According to GGA-PBEsol, trigonal LaPtBiO6 in P312, trigonal has an elastic constant C33 of 140.1 GPa, an elastic constant C44 of 57.08 GPa, a Poisson's ratio (Hill average) of 0.339, a longitudinal speed of sound in a polycrystal of 4.909 km/s, a transverse speed of sound in a polycrystal of 2.422 km/s and an elastic Debye temperature of 332.0 K.
At the SG4 level, hexagonal SrAg2Al3 in P6/mmm, hexagonal shows an elastic constant C33 of 163.0 GPa, an elastic constant C44 of 52.62 GPa, a Poisson's ratio (Hill average) of 0.234, a longitudinal speed of sound in a polycrystal of 5.149 km/s, a transverse speed of sound in a polycrystal of 3.033 km/s and an elastic Debye temperature of 370.0 K.